| compound | space group | system | functional | remark | result |
|---|---|---|---|---|---|
| HfTa5W6 | No. 71 | (001) surface plane, 6.8 Å thin film | GAM | - | D(E) averaged from about 0.2 eV below to about 0.2 eV above EF 1.119 states/eV per atom |
| TiPtTe4 | No. 164 | Sb incorporated on the Pt sublattice (Sb_Pt), 1-in-4 replacement | r²SCAN+D3(BJ) | - | D(E) averaged from about 0.4 eV below to about 0.4 eV above EF 0.463 states/eV per atom |
| Ga3NPSb | No. 44 | (100) surface plane, 3.7 Å thin film | PBEsol | doubtful | E_vac − EF 4.38 eV |
| Te | Pm-3m | (311) surface, 9.5 Å film | r²SCAN | - | surface energy per unit area 0.21 J/m2 |